Q: What does DFT-r2SCAN give for IrPdZnGa (F-43m)?
A: The number of 5d electrons per iridium atom in filled states is 8.3, the iridium 5d band centre (filled states only, Fermi level at zero) is -2.93 eV, the number of 4d electrons per palladium atom in filled states is 9.4, the palladium 4d band centre (filled states only, Fermi level at zero) is -3.85 eV, the number of 3d electrons per zinc atom in filled states is 10 and the zinc 3d band centre (filled states only, Fermi level at zero) is -7.73 eV.

Q: What does DFT-r2SCAN give for ScPd14Cu (P4/mmm)?
A: The number of 3d electrons per scandium atom in filled states is 1.7, the scandium 3d band centre (filled states only, Fermi level at zero) is -2.81 eV, the number of 4d electrons per palladium atom in filled states is 9.3, the palladium 4d band centre (filled states only, Fermi level at zero) is -2.54 eV, the number of 3d electrons per copper atom in filled states is 9.8 and the copper 3d band centre (filled states only, Fermi level at zero) is -1.95 eV.

Task: estimate the DFT-r2SCAN result for LaScZn (P4/nmm).
Answer: number of 5d electrons per lanthanum atom in filled states 2.5, lanthanum 5d band centre (filled states only, Fermi level at zero) -1.21 eV, number of 4f electrons per lanthanum atom in filled states 0.1, lanthanum 4f band centre (filled states only, Fermi level at zero) -0.84 eV, number of 3d electrons per scandium atom in filled states 1.9 and scandium 3d band centre (filled states only, Fermi level at zero) -1.15 eV

Task: estimate the r2SCAN+U result for Cs2UI2Cl4 (I4/mmm).
Answer: number of 5p electrons per cesium atom in filled states 6.0, occupied Cs 5p band center relative to the valence band maximum -7.45 eV, number of 6d electrons per uranium atom in filled states 2.3, number of 5f electrons per uranium atom in filled states 2.8, occupied U 5f band center relative to the valence band maximum -0.76 eV and number of 5p electrons per iodine atom in filled states 5.4

Q: What does DFT-r2SCAN give for C14 CeOs2 (P6_3/mmc, #194)?
A: The number of 5d electrons per cerium atom in filled states is 2.5, the cerium 5d band centre (filled states only, Fermi level at zero) is -2.92 eV, the number of 4f electrons per cerium atom in filled states is 1.1, the cerium 4f band centre (filled states only, Fermi level at zero) is -1.02 eV, the number of 5d electrons per osmium atom in filled states is 6.8 and the osmium 5d band centre (filled states only, Fermi level at zero) is -2.92 eV.

Q: What does r2SCAN+U give for Np1 O12 Rb2 U3 (C2/m, #12)?
A: The number of 4p electrons per rubidium atom in filled states is 6.0, the occupied Rb 4p band center relative to the valence band maximum is -10.69 eV, the number of 6d electrons per uranium atom in filled states is 1.6, the occupied U 6d band center relative to the valence band maximum is -4.06 eV, the number of 5f electrons per uranium atom in filled states is 2.4 and the occupied U 5f band center relative to the valence band maximum is -2.46 eV.

Q: What does r2SCAN+rVV10 give for Cs2 P2 Se6 Sn1 (P2_1/c, #14)?
A: The number of 4p electrons per selenium atom in filled states is 4.6 and the occupied Se 4p band center relative to the valence band maximum is -2.02 eV.

Task: estimate the DFT-r2SCAN result for As2 Pd8 Zn1 (Cm, #8).
Answer: number of 4p electrons per arsenic atom in filled states 3.4 and arsenic 4p band centre (filled states only, Fermi level at zero) -4.92 eV

Task: estimate the r2SCAN+rVV10 result for In2 Li1 Pa1 Se4 (P2/m, #10).
Answer: number of 5s electrons per indium atom in filled states 1.8, occupied In 5s band center relative to the valence band maximum -3.29 eV, number of 5p electrons per indium atom in filled states 1.0, number of 6d electrons per protactinium atom in filled states 2.8, number of 5f electrons per protactinium atom in filled states 1.6 and occupied Pa 5f band center relative to the valence band maximum -1.73 eV

Q: What does r2SCAN+rVV10 give for C12H10CuN4O4 (P2_1/c, #14)?
A: The number of 2p electrons per nitrogen atom in filled states is 2.5, the occupied N 2p band center relative to the valence band maximum is -5.92 eV, the number of 1s electrons per hydrogen atom in filled states is 0.7 and the occupied H 1s band center relative to the valence band maximum is -5.80 eV.

Task: estimate the DFT-r2SCAN result for La2B3Br (P-6m2).
Answer: number of 5d electrons per lanthanum atom in filled states 2.0, lanthanum 5d band centre (filled states only, Fermi level at zero) -3.09 eV, number of 4f electrons per lanthanum atom in filled states 0.2, lanthanum 4f band centre (filled states only, Fermi level at zero) -2.70 eV, number of 2p electrons per boron atom in filled states 2.3 and boron 2p band centre (filled states only, Fermi level at zero) -4.15 eV

Q: What does DFT-r2SCAN give for KBa2Os3O12 (R-3m)?
A: The number of 3p electrons per potassium atom in filled states is 6.0, the potassium 3p band centre (filled states only, Fermi level at zero) is -13.13 eV, the number of 5p electrons per barium atom in filled states is 5.9, the barium 5p band centre (filled states only, Fermi level at zero) is -12.59 eV, the number of 5d electrons per osmium atom in filled states is 5.0 and the osmium 5d band centre (filled states only, Fermi level at zero) is -5.79 eV.

Task: estimate the DFT-r2SCAN result for Al8 Cu4 U1 (I4/mmm, #139).
Answer: number of 6d electrons per uranium atom in filled states 3.3, uranium 6d band centre (filled states only, Fermi level at zero) -3.16 eV, number of 5f electrons per uranium atom in filled states 3.1, uranium 5f band centre (filled states only, Fermi level at zero) -0.61 eV, number of 3d electrons per copper atom in filled states 9.7 and copper 3d band centre (filled states only, Fermi level at zero) -4.24 eV

Task: estimate the r2SCAN+U+rVV10 result for Cs2SrMnBr6 (P-3m1).
Answer: number of 5p electrons per cesium atom in filled states 6.0, occupied Cs 5p band center relative to the valence band maximum -7.20 eV, number of 3d electrons per manganese atom in filled states 5.2, occupied Mn 3d band center relative to the valence band maximum -3.17 eV, number of 4p electrons per bromine atom in filled states 5.7 and occupied Br 4p band center relative to the valence band maximum -1.66 eV

Q: What does DFT-r2SCAN give for Ga4 Y1 Zr1 (I-4m2, #119)?
A: The number of 4p electrons per gallium atom in filled states is 2.4 and the gallium 4p band centre (filled states only, Fermi level at zero) is -3.23 eV.

Q: What does DFT-r2SCAN give for Ag1 Ca2 Pt4 Sb3 (P-4m2, #115)?
A: The number of 5p electrons per antimony atom in filled states is 3.7 and the antimony 5p band centre (filled states only, Fermi level at zero) is -4.07 eV.